Simulation summary

Compound & Case & Functional & Remark & Result \\
\hline
regular Si-Si bond with added NH near the interface of Si4O5N2 on Si(001) & in the amorphous Si₄O₅N₂, 0.1 Å away from interface 2 & HSE06 & one site in one model; a metastable level; a lower structure may be missing; this method missed its lab check & transition level above valence band of Si (+2/+1) 0.20 eV \\
N on Si's site near the interface of Si3N4 on Si(001) & 4.3 Å into the Si from interface 1 & TASK & one site in one model; a metastable level in HSE06; the same calculation in HSE06 missed its lab check & transition level above valence band of Si (+1/0) 0.79 eV; transition level above valence band of Si (0/-1) 0.68 eV \\
interstitial hydrogen near the interface between HfO₂ and Si(001) & depth 7.9 Å into Si measured from interface 2, the lower Si(001) face facing HfO₂, 2 Si bonding partners at charge +1, 1 Si at charge -1 & TASK & one site in one model; a metastable level in HSE06; its depth differs with its charge; the same calculation in HSE06 missed its lab check & transition level above valence band of Si (0/-1) 0.65 eV \\